At the transition-state theory on r2SCAN+rVV10 (no better than guessing on published processes) level, the initial uptake of MoO2Cl2 after the inhibitor butanethiol (100 Pa; a full layer wherever it stays) on Si(110), with one H on each top Si atom versus amorphous HfO2 with 6.7 OH per nm² (p_precursor = 10 Pa) (remark: this method missed its lab check on sticking probabilities; first steps on ideal surfaces, not a film's selectivity; one patch of a glass that a learned potential made; the limits are for a further step that takes 1 s or no time; this approach missed its lab check on selectivity; uptake on H-terminated Si(110) is rough) shows a lower limit of log10 of the uptake rate on H-terminated Si(110) over that on HfO2 (250 °C) of -10.5 and a upper limit of log10 of the uptake rate on H-terminated Si(110) over that on HfO2 (250 °C) of -7.